Calculated properties

Rh(CH2CHCH2)(CO) + CH3OH → RhH(CH2CHCH2)(CH3O)(CO) (gas phase, oxidative addition) was studied in transition-state theory with Eckart tunneling on PBE0-D3(BJ)//ωB97X-D3(BJ) (remark: the same calculation in ωB97M-V missed its lab check on rates; may be far slower at low pressure), where its log10 of the high-pressure-limit rate constant (cm³ molecule⁻¹ s⁻¹) at 100 °C equals -20.8, its log10 of the high-pressure-limit rate constant (cm³ molecule⁻¹ s⁻¹) at 200 °C equals -19.5, its log10 of the high-pressure-limit rate constant (cm³ molecule⁻¹ s⁻¹) at 300 °C equals -18.7 and its log10 of the high-pressure-limit rate constant (cm³ molecule⁻¹ s⁻¹) at 400 °C equals -18.0.
the aqueous conversion of [Nb(O2)3(H2O)2]⁻ (roughly dodecahedral, singlet, ligand bound by 6 O) to [Nb(O2)3(H2O)]⁻ (capped octahedral, singlet, ligand bound by 6 O) (balanced by liquid water; ligand, in any protonation state: peroxide) was studied in ωB97M-V/SMD//B3LYP-D4 with no outer waters (remark: not checked against measurements), where its standard Gibbs free energy change at 25 °C equals -6.5 kJ mol⁻¹.
The band of the bend of CH bonded to two C and Hf (the 2nd highest in wavenumber of 6 such; one mode per cell) at the reacting site after the step O-H* + (O)2Hf(C5H5)(NMe2)* → (O)3Hf(C5H5)* + HNMe2 (earlier: HfCp(NMe2)3 binds at O-H and loses NMe2 as HNMe2, then the grafted group loses NMe2 as HNMe2 to another O-H) on amorphous SiO2 surface model (OH coverage = 4.1 nm⁻²) (cell area 1.5 nm²) was studied in r²SCAN+rVV10 (remark: such values missed their lab check in r2SCAN+rVV10; one small patch, and a learned potential made the glass; the product may have lower forms), where its harmonic frequency equals 1279 cm^-1 and its harmonic wavenumber with deuterium substituted for hydrogen equals 1005 cm^-1.
N out-diffusion at Si-terminated NbSi2(10-12) (1.0 N atoms/nm², from the most stable subsurface site within 2.15 Å of the surface to the most stable surface site) was studied in r²SCAN+rVV10 on rescaled rev-vdW-DF2 geometries (remark: not checked against measurements), where its overall energy barrier without zero-point correction equals 0.60 eV.
Within rev-vdW-DF2, the band of the bend of NH bonded to two Si (the lower in wavenumber of 2 such; one mode per cell) at the reacting site before the step N-H* + N-Hf(NH2)3* → (N)2Hf(NH2)2* + NH3 (earlier: HfCl4 binds at N-H and loses Cl as HCl, then NH3 replaces the grafted group's Cl with NH2, releasing HCl (three times)) on β-Si3N4(0001) with 6.0 NH2 and 6.0 NH per nm² (1.5 nm² cell) (remark: not checked against measurements) is found to have an integrated IR absorption intensity per cell, polarised along the surface normal of 0.5 km/mol.
the reaction SiF3-OSn(OH)3 + H2O (aqueous Si–O cleavage, Sn silicate cluster model) (extra explicit H2O: 3, medium: pure water, mechanism: associative) was studied in ωB97M-V/SMD//B3LYP-D4 (remark: this method missed its lab check; the metal has fewer neighbors than in many solids, so may react far more easily than its film; the metal may hold too few waters; forms with a further bridge, which can be much lower, were left out), where its free energy of activation ΔG_act (25 °C, max. rise from reactants or any prior minimum) equals 40.1 kJ mol⁻¹ and its log₁₀(k_TST/s⁻¹) per bond (pure H₂O, 25 °C) equals 5.8.
the gas-phase dissociation ZrH(vinyl)3 → Zr(vinyl)3 + H was studied in PBE0-D3(BJ)//ωB97X-D3(BJ) (remark: not checked against measurements), where its bond cleavage energy at 0 K equals 2.88 eV.
the gas-phase dissociative ionization e⁻ + TeMe(SMe) → TeMe + SMe⁺ (rearranged) + 2 e⁻ was studied in PBE0-D3(BJ)//ωB97X-D3(BJ) (remark: not checked against measurements), where its thermodynamic threshold energy at 0 K equals 10.16 eV.
Within ωB97M-V/SMD//B3LYP-D4, the aqueous-phase water attack that cleaves the Si-O bond of a low-k carbon-doped oxide model (the Si(CH3)(OH)2-OSiH3 cluster) (extra explicit H2O: 2, medium: pure water, mechanism: associative) (remark: this method missed its lab check) is found to have an electronic energy of the reactant complex relative to the isolated reactants of -42.1 kJ mol⁻¹, an electronic energy of the first transition state (Si–O bond formation with 2 hydrogen transfers) with respect to the isolated reactants of 51.5 kJ mol⁻¹, an electronic energy of the first intermediate (adduct) relative to the separated reactants of 49.9 kJ mol⁻¹, an electronic energy of the second transition state (hydrogen transfer) with respect to the isolated reactants of 50.4 kJ mol⁻¹, an E_elec rel. to isolated reactants (2nd intermediate, adduct) of 10.7 kJ mol⁻¹ and an electronic energy of the third transition state relative to the separated reactants, Si-O breaks and 3 H transfers of 54.5 kJ mol⁻¹.
Within HSE06 on r²SCAN geometries, an O atom (bonded to 1 Ga and 2 Zn; 2.74 Å from the defect) at an O vacancy (charge +2; the missing O was bonded to 1 Ga and 2 Zn; nearest metals Zn at 2.4 Å, Ga at 2.4 Å, Zn at 3.0 Å, Zn at 3.2 Å and Zn at 3.5 Å) in amorphous GaZnO_x (Ga/Zn = 1/2) (remark: such values missed their lab check; a learned potential made the glass) is found to have a nuclear quadrupole coupling constant C_Q of ¹⁷O of 5.76 MHz.
An interstitial cobalt atom (Co_i) in magnesium aluminium oxide spinel (under the most favourable growth conditions for the dopant, Δμ_Co = 0 eV relative to the elemental phase) was studied in r²SCAN with HSE06 band edges (remark: a lower state may be missing; an unsure finite-size correction; not checked against measurements), where its defect formation energy ΔHD,q (q = +4, EF = EV) equals -4.36 eV and its defect formation energy ΔHD,q (q = +3, EF = EV) equals -4.02 eV.
Hf(HCl)NCl* formation from Hf(NH)Cl2* on Hf/N-terminated HfN(100) was studied in harmonic transition-state theory on RPBE//rev-vdW-DF2, where its log10(k1/s⁻¹), forward step, T = 200 °C equals -15.8, its log10(k1/s⁻¹), forward step, T = 300 °C equals -10.6, its log10(k1/s⁻¹), forward step, T = 400 °C equals -7.0 and its log10(k_rev/s⁻¹) at 300 °C equals 11.1.
Within rev-vdW-DF2, the band of the C-H stretch of CH3 bonded to N (the lower in wavenumber of 2 such; one mode per cell) at the reacting site after the step SiMe3(NMe2) → SiMe3* + NMe2* on W(110) with 0.5 ML O in threefold hollows, (2×1) (cell area 1.1 nm²) (remark: such values missed their lab check in r2SCAN+rVV10; the product may have lower forms) is found to have a harmonic frequency of 2723 cm^-1.
Within transition-state theory on RPBE with PBEsol's prefactor, a V adatom on Rh(110) (remark: the same calculation in r2SCAN+rVV10 missed its lab check on barriers; the adatom is metastable, as it's lower once it enters or rearranges the surface; functionals disagree on its spin; the prefactor is assumed, and may be tenfold off) is found to have an exchange rate per path with a surface atom at 25 °C of 4e+09 s⁻¹, an exchange rate per path with a surface atom at 100 °C of 1.3e+10 s⁻¹ and an exchange rate per path with a surface atom at 250 °C of 5.1e+10 s⁻¹.
A fluorine–vacancy defect pair (FC–VC) in 4H-carborundum (kk configuration on C sites, total magnetic moment 1 μ_B for q = +2 and 0 μ_B for q = +1, metastable configuration for q = +1) was studied in DFT-HSE06, where its total mass-weighted distortion ΔQ (+2/+1) equals 1.21 amu^½ Å and its maximum ionic displacement between the +2 and +1 charge states equals 0.17 angstrom.
the CH3CH2CH2N(CH3)CH3 adsorbate on a Ni/Si-terminated NiSi(010) slab (bulk axes b < a < c) was studied in r²SCAN+rVV10//rev-vdW-DF2 (remark: the same calculation in rev-vdW-DF2 missed its lab check), where its chemisorption or physisorption energy (negative if bound) equals -1.52 eV and its formation energy (gas-phase references: CH4, NH3, H2) equals 2.82 eV.
Within LAK on r²SCAN geometries, an O atom (bonded to 4 In at 2.05 to 2.35 Å) in amorphous InZnO_x (In/Zn = 1/1) (pristine, quenched model 6) (remark: such values missed their lab check; a learned potential made the glass) is found to have a nuclear quadrupole coupling constant C_Q of ¹⁷O of 1.79 MHz.
An O atom (bonded to 1 In, 1 Ga and 1 Zn at 1.82 to 2.19 Å) in amorphous oxide with a metal composition of In:Ga:Zn = 2:1:3 (pristine, quenched model 4) was studied in r²SCAN with semicore states (remark: such values missed their lab check; a learned potential made the glass; the sign means little, as η is near 1), where its nuclear quadrupole coupling constant C_Q of ¹⁷O equals -5.20 MHz.
A beryllium–beryllium defect pair (BeC–BeC) in diamond (carbon) (charge +1, spin 1/2, about Cs symmetry, nucleus: Be with 6 C at 1.60 to 1.97 Å and 1 Be at 1.84 Å, part of the defect, 3.22 Å from the atom with the most spin) was studied in PBEsol on HSE06 geometries, where its isotropic part of the beryllium-9 hyperfine coupling tensor equals 0.55 MHz, its dipolar hyperfine coupling constant T of ⁹Be (A∥ = a_iso + 2T) equals -1.07 MHz, its CQ(⁹Be) equals 1.70 MHz and its integrated spin magnetization in the atom's Voronoi volume equals 0.025 electrons.
gaseous BH2(NH3) (name: amminedihydridoboron) was studied in binary-encounter-Bethe (BEB) theory on G0W0 levels//ωB97X-D3(BJ) (remark: not checked against measurements), where its electron impact energy at maximum σ_ion equals 62 eV.
Within DFT (LDA), α-In2Se3-type monolayer Ga2SeTe2 (Te-Ga-Se-Ga-Te, bottom to top) (homogeneous polarization reversal with the lattice held fixed) (remark: not checked against measurements; the gap closes away from the polar form, so it's sensitive to the k-mesh) is found to have a switching barrier of 9.12 meV per 5-atom cell.
the reaction Mo(N(CH3)2)4(g) → Mo(s) + 8/3 CH3NCH2(g) + 2/3 N2(g) + 8/3 CH4(g) was studied in RPBE//rev-vdW-DF2 (remark: this method missed its lab check, putting depositions too far uphill), where its reaction energy from total electronic energies equals -1.01 eV, its ΔG at 200 °C with each gas at 1 bar equals -4.95 eV, its ΔG at 300 °C with each gas at 1 bar equals -5.68 eV and its ΔG at 400 °C with each gas at 1 bar equals -6.41 eV.
An O atom (bonded to 2 In and 1 Ga at 1.85 to 2.17 Å) in amorphous oxide with a metal composition of In:Ga:Zn = 3:2:1 (pristine, quenched model 6) was studied in r²SCAN with semicore states (remark: such values missed their lab check; a learned potential made the glass), where its nuclear quadrupole coupling constant C_Q of ¹⁷O equals 5.03 MHz.
Within DD-PBE0 on HSE06 geometries, a phosphorus–phosphorus defect pair (PN–PN) in α-gallium mononitride (charge +1, spin 1/2, about Cs symmetry, nucleus: Ga with 3 N at 1.92 to 1.93 Å and 1 P at 2.23 Å, 2.23 Å from the atom with the most spin, mean of 2 alike) (remark: this charge is never the stable one) is found to have a ⁶⁹Ga nuclear quadrupole coupling eQV_zz/h of 10.0 MHz and an integrated spin magnetization in the atom's Voronoi volume of 0.001 electrons.
A neutral S atom on C's site in H-covered 4H-SiC(11-20) (1.07 nm² cell) was studied in r²SCAN+rVV10 (remark: its k-points omit Γ, so the gap may be too wide; the dopant has lost some of that site's bonds), where its highest occupied level of the slab with S in the top atomic layer, relative to vacuum equals -4.22 eV, its LUMO level of the slab with S in atomic layer 1 (vacuum level = 0) equals -1.91 eV, its highest occupied level of the slab (with S in the top atomic layer, without that site's H, relative to vacuum) equals -3.57 eV and its lowest unoccupied level of the slab (with S in the top atomic layer, without that site's H, relative to vacuum) equals -2.51 eV.
Within r²SCAN+rVV10//rev-vdW-DF2, OCCH2CO(ads) → CH2CO(ads) + CO(ads) on Ir(100) (remark: the same calculation in rev-vdW-DF2 missed its lab check) is found to have an activation barrier relative to the adsorbed reactant of 0.65 eV.
Within RPBE//rev-vdW-DF2, H abstraction from one dmpd ligand, Ru(dmpd)2* → Ru(CH3C(CH2)CHC(CH2)CH2)(dmpd)* + H*, on CO-covered Ru(10-15) (5.9 nm⁻²) (1.69 nm² cell, dmpd: 2,4-dimethylpentadienyl) (remark: the reactant is unbound in this method, so this means little) is found to have an activation barrier relative to the adsorbed reactant of 0.44 eV.
Within ωB97M-V/SMD//B3LYP-D4, Si-Si bond cleavage in SiH(SiH3)2-SiH3 (a cluster model of silicon) by OH⁻ in aqueous solution (no explicit water beyond the model, etchant concentration 1 mol·L⁻¹, associative mechanism) (remark: this method missed its lab check; with so few waters the separated reactants lie too high, so the etchant seems too reactive) is found to have an electronic energy change from the isolated reactants to the product complex of -108.2 kJ mol⁻¹.
Within r²SCAN on HSE06 geometries, Be on Ga's site next to a vacancy of Ga in β-Ga2O3 (space group C2/m) (charge -1, spin 1/2, on the Ga site with 4 O at a mean 1.84 Å and the Ga site with 6 O at a mean 2.00 Å, about C1 symmetry, nucleus: Ga with 5 O at 1.86 to 2.05 Å, 2.72 Å from the atom with the most spin) (remark: this charge is never the stable one; the ground state is unsure; the isotropic part lacks core polarization; in a test radical the isotropic part was over 25% off the all-electron value) is found to have a Fermi contact term for ⁶⁹Ga of -9.97 MHz and a dipolar hyperfine coupling T(⁶⁹Ga) (A∥ = A_iso + 2T) of 0.98 MHz.
Within LAK on r²SCAN geometries, an O atom (bonded to 3 Ga; to 3 Ga and 1 Zn without the defect; 2.87 Å from the defect) at an O vacancy holding two H (charge 0; as two H on metals; the missing O was bonded to 3 Ga; nearest metals Ga at 1.7 Å, Ga at 1.9 Å, Ga at 2.1 Å, Zn at 2.9 Å and Ga at 3.0 Å) in amorphous Ga-Zn oxide (Ga:Zn = 5:1) (remark: such values missed their lab check; a learned potential made the glass) is found to have a nuclear quadrupole coupling constant C_Q of ¹⁷O of 4.53 MHz.
an intermediate of the gas-phase ligand exchange Co(Me-amd)2 + SiH2Cl2 → Co(Me-amd)Cl + SiH2ClN(C(CH3)(NCH3))(CH3) (quartet, with both the old and the new bonds; Me-amd: N,N'-dimethylacetamidinate) was studied in r²SCAN-D4//ωB97X-D3(BJ) (remark: not checked against measurements), where its ΔH(298 K) relative to separated reactants equals -58.3 kJ mol⁻¹.
Within HSE06 on r²SCAN+rVV10 geometries, Al/W co-substituted Pca2₁ HfO2 (Al on 6.25% of cation sites, W on 3.12% of cation sites) (0 GPa, one Hf29Al2WO64 quasirandom supercell, lowest of the unconstrained ferroelectric switching paths found, 32 formula units) is found to have a calculated E_gap (at the transition state) of 4.3 eV.